DFT results

r2SCAN+rVV10 predicts that a NaCl(100) (Fm-3m)/RbF(100) (Fm-3m) junction has a work of separation of 0.385 J/m², a shortest distance across of 2.66 Å and an interface dipole of 1.68 eV. vdW-DF-cx predicts that Mg2ZrN2 (space group P-3m1) has an energy given off on taking up solid Mg of 0.00 eV per Mg atom. DFT-r2SCAN predicts that Y3NiIr2Al3(20-21) surface (space group P-62m) (non-spin-polarized) has a surface energy of 1.50 J/m². DFT-r2SCAN gives Zr3P(010) surface (space group Pnma) a surface energy of 1.88 J/m².